DFT results

BaPtSn in P6̄m2 was studied in AM05, where its density of states within about 0.2 eV of the Fermi energy equals 0.798 states/eV per atom and its average vF equals 4.305 10⁵ m/s.
B2 NiAl in Pm-3m (+4.5% shear strain between [110] and [001]) was studied in DFT (r2SCAN), where its density of states within about 0.2 eV of the Fermi energy equals 0.405 states/eV per atom, its average vF equals 7.166 10⁵ m/s, its strain-induced change in total energy equals 10.56 meV per atom and its shearing stress (τ) equals 6.324 GPa.
Ni₆AlAs in P4/mmm was studied in rev-vdW-DF2, where its density of states within about 0.2 eV of the Fermi energy equals 0.707 states/eV per atom.
TaNbN2 in Pmm2 was studied in TM, where its density of states within about 0.2 eV of the Fermi energy equals 0.047 states/eV per atom.
B19 MoRh in Pmma was studied in DFT (PBEsol), where its density of states within about 0.2 eV of the Fermi energy equals 0.763 states/eV per atom, its average vF equals 5.110 10⁵ m/s, its VRH shear modulus G equals 151.5 GPa, its modulus of elasticity (Hill average) equals 388.4 GPa, its polycrystalline Poisson's ratio ν (Hill average) equals 0.282 and its vL (polycrystal) equals 6.561 km s⁻¹.
MnGaAl₂ in I4/mmm was studied in DFT (PBEsol), where its density of states within about 0.2 eV of the Fermi energy equals 0.363 states/eV per atom, its average vF equals 3.943 10⁵ m/s, its spin polarization ratio near the Fermi energy equals 33.07 %, its VRH shear modulus G equals 73.10 GPa, its modulus of elasticity (Hill average) equals 181.9 GPa and its elastic modulus C11 equals 201.5 GPa.
rock salt BP was studied in hybrid DFT (HSE06), where its density of states within about 0.2 eV of the Fermi energy equals 0.345 states/eV per atom and its average vF equals 12.03 10⁵ m/s.
Within DFT (PBEsol), TiNbGe in I4/mmm (same cell size and shape as TiVGe) is found to have a density of states within about 0.2 eV of the Fermi energy of 0.460 states/eV per atom.
Within optB86b-vdW, RuCu₃ in Cmmm is found to have a density of states within about 0.2 eV of the Fermi energy of 0.382 states/eV per atom.
Sc₂ZrN in Immm was studied in DFT (PBEsol), where its density of states within about 0.2 eV of the Fermi energy equals 0.905 states/eV per atom and its average vF equals 2.795 10⁵ m/s.
Within HISS+SOC, Mg₂Au₃Sb in P3̄m1 (same cell size and shape as Mg₂Ir₃Sb) is found to have a density of states within about 0.2 eV of the Fermi energy of 0.209 states/eV per atom.
Si₄GeSn₃ in Pmm2 was studied in SCAN+rVV10, where its density of states within about 0.2 eV of the Fermi energy equals 0.022 states/eV per atom.
WMoRh2 in Cmmm was studied in OFR2, where its density of states within about 0.2 eV of the Fermi energy equals 0.544 states/eV per atom.
Within hybrid DFT (HSE06), hexagonal close-packed Ti (biaxial ε∥ = +2.4%, (101̄0) plane) is found to have a density of states within about 0.2 eV of the Fermi energy of 0.615 states/eV per atom, an average vF of 3.920 10⁵ m/s, a strain-induced change in total energy of 14.62 meV per atom and an avg. in-plane stress (+ = tension) of 5.699 GPa.
Within DFT (LDA), Ti2RhPtGa2 in P-6m2 (+0.8% biaxial strain in the (0001) plane) is found to have a density of states within about 0.2 eV of the Fermi energy of 0.579 states/eV per atom.
Within DFT (r2SCAN), CdNi₂Ga in P4/mmm is found to have a density of states within about 0.2 eV of the Fermi energy of 0.529 states/eV per atom, an average vF of 5.337 10⁵ m/s, a free-carrier plasma energy averaged over all directions of 6.274 eV, an intraband plasma energy for polarisation parallel to the basal plane of 6.192 eV, a Drude plasma energy ħω_p along the c axis of 6.435 eV and a mean ρ0 × λ over crystal directions of 8.245 10⁻¹⁶ Ω m².
Sr₂NiCuP₂ in P6̄m2 was studied in HISS, where its density of states within about 0.2 eV of the Fermi energy equals 0.176 states/eV per atom, its VRH shear modulus G equals 43.48 GPa, its modulus of elasticity (Hill average) equals 110.1 GPa, its elastic modulus C11 equals 149.8 GPa, its elastic modulus C12 equals 71.59 GPa and its elastic modulus C13 equals 36.44 GPa.
Within DFT (r2SCAN), Cd₄SnS₃Se₂ in Imm2 is found to have a density of states within about 0.2 eV of the Fermi energy of 0.111 states/eV per atom, a VRH shear modulus G of 32.32 GPa, a modulus of elasticity (Hill average) of 84.12 GPa, a polycrystalline Poisson's ratio ν (Hill average) of 0.302, a vL (polycrystal) of 4.290 km s⁻¹ and an isotropic aggregate VS of 2.287 km s⁻¹.
ScHfIr₂ in Fm3̄m was studied in SOGGA11, where its density of states within about 0.2 eV of the Fermi energy equals 0.754 states/eV per atom, its average vF equals 5.097 10⁵ m/s, its free-carrier plasma energy averaged over all directions equals 6.260 eV and its mean ρ0 × λ over crystal directions equals 7.884 10⁻¹⁶ Ω m².
Ba₂HgGe in Fm3̄m was studied in DFT (PBEsol), where its density of states within about 0.2 eV of the Fermi energy equals 0.142 states/eV per atom, its VRH shear modulus G equals 20.00 GPa, its modulus of elasticity (Hill average) equals 49.88 GPa, its elastic modulus C11 equals 54.07 GPa, its elastic modulus C12 equals 22.30 GPa and its elastic modulus C44 equals 23.32 GPa.
D03 Fe₃Al (biaxial ε∥ = -1%, (001) plane) was studied in r2SCAN+SOC, where its density of states within about 0.2 eV of the Fermi energy equals 0.800 states/eV per atom, its maximum spin magnetic moment on a single atom equals 2.631 μ_B and its max. abs. orbital moment on a single atom equals 0.084 μ_B. When unstrained Fe3Al (Fm-3m) is measured, the ordered moment is 2.2 μB (for Fe, Fe_I site with eight Fe neighbours, ordered compound).
Within DFT (r2SCAN), GeSn9 in R3m (+3% biaxial strain in the (0001) plane) is found to have a density of states within about 0.2 eV of the Fermi energy of 0.077 states/eV per atom, a strain-induced change in total energy of 17.79 meV per atom and an avg. in-plane stress (+ = tension) of 2.602 GPa.
Within rMS-RPBEl, ZrCu2Ge in Fm-3m is found to have a density of states within about 0.2 eV of the Fermi energy of 0.372 states/eV per atom and an average vF of 5.495 10⁵ m/s.
Within MS2, ZrFe₂Ga in Fm3̄m (same cell size and shape as TiFe₂Ga) is found to have a density of states within about 0.2 eV of the Fermi energy of 1.012 states/eV per atom, an average vF of 2.357 10⁵ m/s, a spin polarization ratio near the Fermi energy of -51.01 % and a maximum spin magnetic moment on a single atom of 0.329 μ_B.
Within DFT (PBEsol), SrCu₂Sn₂ in C2/m is found to have a density of states within about 0.2 eV of the Fermi energy of 0.398 states/eV per atom.
Within BEEF-vdW, Ca₂BiSb₂ in Immm is found to have a density of states within about 0.2 eV of the Fermi energy of 0.443 states/eV per atom.
Within hybrid DFT (HSE06), Ti4CO in P2/m (on the lattice of Zr4CO) is found to have a density of states within about 0.2 eV of the Fermi energy of 0.609 states/eV per atom.
Sc₃CuIn₃Si₂ in P6̄2m was studied in AM05, where its density of states within about 0.2 eV of the Fermi energy equals 0.583 states/eV per atom.
HfSnO in P3m1 was studied in hybrid DFT (HSE06), where its density of states within about 0.2 eV of the Fermi energy equals 0.230 states/eV per atom and its average vF equals 9.058 10⁵ m/s.
BaNiSn3 in I4mm (on the lattice of SrNiSn3) was studied in DFT (r2SCAN), where its density of states within about 0.2 eV of the Fermi energy equals 0.335 states/eV per atom, its free-carrier plasma energy averaged over all directions equals 4.210 eV, its intraband plasma energy for polarisation parallel to the basal plane equals 4.490 eV, its Drude plasma energy ħω_p along the c axis equals 3.584 eV, its mean ρ0 × λ over crystal directions equals 19.81 10⁻¹⁶ Ω m² and its in-plane ρλ product equals 17.60 10⁻¹⁶ Ω m².
Within OFR2, Ga₄Sn in C2/m is found to have a density of states within about 0.2 eV of the Fermi energy of 0.318 states/eV per atom.
Within DFT (LDA), FeNbF₆ in Fm3̄m is found to have a density of states within about 0.2 eV of the Fermi energy of 0.544 states/eV per atom, a spin polarization ratio near the Fermi energy of -99.99 % and a maximum spin magnetic moment on a single atom of 3.530 μ_B.